When heavily zinc-doped silicon (Fd-3m, 3.12% of sites substituted, 1.5×10²¹ cm⁻³) (periodic neutral impurities, r2SCAN lattice of the undoped host, spin-orbit coupling neglected) is calculated with DFT-r2SCAN (remark: not checked against measurements; the band is ill-defined at some k-points), the spectral weight kept by the unfolded band (at the Fermi surface) is 57 %, the share of the band on Zn (at the Fermi surface) is 9.2 % and the share of the band on the replaced atom before doping (at the Fermi surface) is 3.1 %.